Calculated properties

Experimentally, unstrained O1 Zn1 (zinc blende, F-43m) has a band gap of 3.27 eV. With DFT-HSE06, we obtain for O1 Zn1 (F4̄3m) (+4.5% [001] uniaxial strain) a theoretical minimum vertical band gap of 2.150 eV.